DFT results

Calculations on Bi3Sr2Na5 (I4/mmm, tetragonal) with r2SCAN+rVV10 (remark: doubtful: it includes the strain energy of another functional's geometry) yield an E_f of -0.6 eV per atom.